{"compound": "monoclinic BiPt2Sr2", "space_group": "C2/c, no. 15", "method": "r2SCAN+rVV10", "volume-normalised absorption cross-section of a small spherical particle in water over 400–700 nm [μm²/μm³]": 18, "volume-normalised absorption cross-section of a small spherical particle in water over 700–1350 nm [μm²/μm³]": 6.9}
{"compound": "orthorhombic Pt2Sc3Si3", "space_group": "Cmcm, no. 63", "method": "r2SCAN", "volume-normalised absorption cross-section of a small spherical particle in water over 400–700 nm [μm²/μm³]": 15, "volume-normalised absorption cross-section of a small spherical particle in water over 700–1350 nm [μm²/μm³]": 5.6}